Computed values

Calculations on Zn7S4Se3 (R3m) (R3m ordering, 29% unlike pairs) with PET-MAD-S 1.6 (machine-learned potential) yield an E_form of -0.95 eV per atom.
When Au5Sn (R32) is measured, the formation enthalpy is -34.8 kJ/mol (ζ′, hcp). Calculations on Au5Sn (R32) with WC (remark: doubtful: it includes the strain energy of another functional's geometry) yield an E_form of -0.06 eV per atom.